PBEsol + spin-orbit coupling run on tetragonal LaPtGe [I4_1md, tetragonal] finished: ωp (E ∥ a) = 3.0 eV, ωp (E ∥ c) = 2.8 eV